Simulation summary

At the r²SCAN+rVV10 level, PtPS4 (space group P-1) shows a stiffness matrix element C11 of 30.7 GPa, a stiffness matrix element C12 of 16.1 GPa, a stiffness matrix element C13 of 14.7 GPa, a stiffness matrix element C22 of 22.8 GPa, a stiffness matrix element C23 of 14.0 GPa and a stiffness matrix element C33 of 23.5 GPa.
At the r²SCAN level, LaMgZn2Si2 (space group P-3m1) shows a Drude plasma frequency of 5.09 eV, an RMS Fermi velocity of 8.10 ×10⁵ m/s, a ρ_0 × λ of 16.1 ×10⁻¹⁶ Ω m², a minimum plasma energy ħω_p of 3.46 eV, a largest principal plasma frequency of 5.73 eV and a ρλ along the most favorable axis of 12.9 ×10⁻¹⁶ Ω m².
According to r²SCAN+rVV10, BaGeSb (space group P-6m2) has a computed band gap with SOC of 0.00 eV.
According to r²SCAN, the lithium silver plutonium sulfide Li3AgPu2S6 (space group C2/m) has a VB effective density of states at room temperature of 3.8e+19 cm⁻³, a valence-band separation E_v1 − E_v2 within the VBM spin channel of 0.30 eV and an energy distance to the opposite-spin VBM of 0.37 eV.